Calculated properties

crystal	space group	case	functional	result
In3AsSb2	P3m1, No. 156	As-site Se, on 1 of 4 sublattice sites	DFT-PBEsol	density of states within about 0.4 eV of the Fermi energy 0.119 states/eV per atom
Co7Al9	Pm-3m, No. 221	Al-site In (next to 7 Al and 7 Co), on 1 of 18 sublattice sites	DFT-PBEsol	density of states within about 0.4 eV of the Fermi energy 0.556 states/eV per atom; DOS spin polarization near EF 9.32 %; net spin magnetization integrated over the cell 3.255 μ_B; largest on-site spin moment 0.346 μ_B
Hf2ZrTa3N6	P3m1	Nb substituting for Ta (site 3 of 3), 16.7% Nb	WC	density of states within about 0.4 eV of the Fermi energy 0.302 states/eV per atom
CoFe	C2/m, No. 12	Co-site Ni (8-fold site), 12.5% Ni doping	DFT-PBE	density of states within about 0.4 eV of the Fermi energy 0.848 states/eV per atom; DOS spin polarization near EF -57.37 %; net spin magnetization integrated over the cell 34.17 μ_B; largest on-site spin moment 2.707 μ_B